Within PBEsol ΔSCF on r²SCAN+rVV10 geometries, a surface N atom (bonded to 3 Al, and to C of the adsorbate; level with the adsorbate-free surface's top heavy atom) beside reacted W(CO)6 (split into C6O5W (on Al and N) and O (on Al)) on bare AlN(10-10) surface (surface concentration Γ = 1.08 nm⁻²) (remark: its lab check passed, but had no case like this; other products may be lower) is found to have a core-level N 1s binding energy (from the vacuum level of the adsorbate-free surface, calibrated to one measured line) of 402.81 eV and a core-level N 1s binding-energy shift (relative to the substrate's own line) of 1.45 eV.
Within PBEsol ΔSCF on r²SCAN+rVV10 geometries, an N atom (in a molecule with no bond to the surface; bonded to 2 H and C; accepting an H bond from N, donating 2 H bonds to N) of intact adsorbed aniline on amorphous Si3N4 with 4.3 NH2 and 4.3 NH per nm² (coverage 0.86 per nm²) (remark: its lab check passed, but had no case like this; one small patch, and a learned potential made the glass; the surface is metastable, as it has a lower form) is found to have a core-level N 1s binding energy (from the vacuum level of the adsorbate-free surface, calibrated to one measured line) of 402.82 eV and a core-level N 1s binding-energy shift (relative to the substrate's own line) of 1.65 eV.